DFT results

Al1 C2 Mo3 [#194] was studied in PBEsol, where its E_f equals -0.10 eV atom⁻¹.
Within PET-OMat-S (machine-learned potential), In4GaAlP6 [Pm] is found to have an E_f of -0.31 eV atom⁻¹.